{"compound": "In5GaAs3Sb3", "space_group": "Pmm2, orthorhombic", "system": "+1.5% biaxial strain in the (100) plane", "method": "PET-OMat-S (machine-learned potential)", "volume [Å³ per atom]": 32.6}
{"compound": "PdRu8", "space_group": "I4/mmm, tetragonal", "method": "HSE06", "density of states within about 0.2 eV of the Fermi level [states/eV per atom]": 0.838, "shear modulus (Hill average) [GPa]": 198.8, "Young's modulus (Hill average) [GPa]": 495.0, "elastic constant C11 [GPa]": 587.5, "elastic constant C12 [GPa]": 158.1, "elastic constant C13 [GPa]": 226.5}